Calculated properties

With RPBE, we obtain for B2 RuSi (remark: not checked against measurements) an electron-phonon coupling constant λ of 0.157, a transport electron-phonon coupling constant λ_tr of 0.157 and a logarithmic average phonon energy ω_log of 18.3 meV.
Calculations on the reaction Al(CH3CH(CH2)CH3)F* → Al(CH3CH(CH2)CH3)* + F* on Al/Rh-terminated RhAl(110) with optB88-vdW//rev-vdW-DF2 (remark: the same calculation in rev-vdW-DF2 missed its lab check) yield an activation barrier from the adsorbed reactant of 0.73 eV.